* Ga5AlSb6 [Pm, no. 6]: PET-OMat-S (machine-learned potential) formation enthalpy -0.14 eV atom⁻¹
* PbFeMoO5 [P-1, no. 2]: PBE+U formation enthalpy -1.80 eV atom⁻¹
* technetium dioxide (TcO2) [P42/mnm, no. 136]: optB86b-vdW formation enthalpy -1.62 eV atom⁻¹; vs expt.: TcO2 (P21/c): formation enthalpy -103.5 kcal/mol, or -1.496 eV/atom (298 K)
* PtPdNi2 [P4mm]: PET-OMat-S (machine-learned potential) formation enthalpy -0.02 eV atom⁻¹
* PbCaVO4 [I4mm, no. 107]: revTPSS (remark: doubtful: it includes the strain energy of another functional's geometry) formation enthalpy -2.23 eV atom⁻¹
* nickel arsenide (NiAs) [Cmc21, no. 36]: r2SCAN (remark: doubtful: it includes the strain energy of another functional's geometry) formation enthalpy -0.31 eV atom⁻¹; vs expt.: NiAs (hexagonal, P63/mmc): formation enthalpy -72 kJ/mol (298 K)
* NbMoN2 [R-3m, no. 166]: PBE formation enthalpy -0.48 eV atom⁻¹
* Hg2SSe [P3m1, no. 156]: LAK (remark: doubtful: it includes the strain energy of another functional's geometry) formation enthalpy -0.03 eV atom⁻¹